DFT results

According to PET-OMat-S (machine-learned potential), ZnMnTe2 [P-3m1] (remark: not the ground state; without LO-TO splitting) has a highest zone-center phonon frequency of 154 cm-1. According to LDA, NaYF4 [R-3m] has an elastic constant C33 of 77.42 GPa, an elastic constant C44 of 32.36 GPa, a Poisson's ratio (Hill average) of 0.259, a longitudinal speed of sound in a polycrystal of 5.354 km/s, a transverse speed of sound in a polycrystal of 3.055 km/s and an elastic Debye temperature of 432.0 K. According to PBEsol, MoCoNi2 [F-43m] has a formation energy of 0.1 eV/atom. At the PET-MAD-S 1.6 (machine-learned potential) level, Hf3ZrO8 [P-4m2] (-1.6% biaxial strain in the (100) plane) shows an energy relative to the unstrained cell of 5.578 meV/atom and a mean in-plane stress, positive in tension of -5.272 GPa.